First-principles data

rev-vdW-DF2 predicts that SiF4 on Ir(211) with 16.4 preadsorbed Si atoms per nm² (1.09 nm² cell) (remark: the surface itself rearranges; the layer rearranges into a lower form than its reference; the layer is metastable) has a d_max(F-Si) within the adsorbate of 1.58 Å. rev-vdW-DF2 gives SiF4 adsorbed on Si-terminated ZrSi2(021) (axes c < a < b) a d_max(F-Si) within the adsorbate of 1.58 Å.